Formula  Symmetry  Functional  Remark  Highest phonon wavenumber at q = 0 (without LO–TO splitting) [cm-1]
AuAg<sub>2</sub>MnS<sub>4</sub>  I-42m, #121  MACE-MPA-0 (machine-learned potential)  doubtful: it relaxed to a cell whose proportions differ from the given one's by over 8%; without LO-TO splitting  345